Simulation summary

| formula | symmetry | functional | result |
|---|---|---|---|
| MnO₅SiZn | #2 | r2SCAN+U | C44 104 GPa; C55 80.3 GPa; C66 38.3 GPa; C14 21.3 GPa; C15 18.3 GPa; C16 -51.8 GPa |
| C₁₀H₁₆N₂O₄ | #4 | r2SCAN+rVV10 | C46 -2.2 GPa |
| Al₄Ba₂MgZn₃ | #115 | DFT-r2SCAN | C11 95.3 GPa; C12 14.5 GPa; C13 34.7 GPa; C33 79.4 GPa; C44 43.8 GPa; C66 28.2 GPa |
| ZrNb2Al4 | I4/mmm | DFT-r2SCAN | C11 244 GPa; C12 97.6 GPa; C13 77.2 GPa; C33 238 GPa; C44 94.3 GPa; C66 133 GPa |
| neptunium (Np) | #62 | DFT-r2SCAN | C11 254 GPa; C12 102 GPa; C13 76.5 GPa; C22 319 GPa; C23 120 GPa; C33 263 GPa |
| magnesium manganite (MgMn₂O₄) | #9 | r2SCAN+U | C46 -19.7 GPa |
| CuF₆Ir | #15 | DFT-r2SCAN | C44 12.5 GPa; C55 43.1 GPa; C66 22.6 GPa; C15 3.5 GPa; C25 6.9 GPa; C35 12.6 GPa |
| Er₄Ge₄InNi₂ | #12 | DFT-r2SCAN | C44 75.3 GPa; C55 53.4 GPa; C66 71.7 GPa; C15 -12.5 GPa; C25 8.3 GPa; C35 2.6 GPa |
| AsGe₂Te₄ | #12 | r2SCAN+rVV10 | C46 7.0 GPa |
| V₃Zn₄ | #11 | DFT-r2SCAN | C46 12.0 GPa |
| SrCa3Zn | Cm | DFT-r2SCAN | C11 30.3 GPa; C12 13.8 GPa; C13 14.0 GPa; C22 31.6 GPa; C23 13.8 GPa; C33 28.7 GPa |
| CrH₁₆C₈O₂Br₂ | #2 | r2SCAN+rVV10 | C45 -0.6 GPa; C46 -0.4 GPa; C56 1.8 GPa |
| lutetium tungstate (Lu₂W₃O₁₂) | #15 | DFT-r2SCAN | C46 1.1 GPa |
| MoO₄Zr | #141 | r2SCAN+U | C11 573 GPa; C12 117 GPa; C13 122 GPa; C33 568 GPa; C44 104 GPa; C66 97.7 GPa |
| C₄H₁₂F₆N₁₀Si | #2 | r2SCAN+rVV10 | C45 -5.0 GPa; C46 -2.9 GPa; C56 11.3 GPa |
| Cu₃LaSe₃ | #148 | DFT-r2SCAN | C15 -5.7 GPa |